Calculated properties

Calculations on tetragonal WSi2 [I4/mmm] with r2SCAN yield a crystal density of 9.91 g/cc, a cohesive energy of 6.08 eV per atom and a DOS at the Fermi level of 0.064 per eV per atom. Measurements on it find a density of 9.9 g/cm³ (C11b).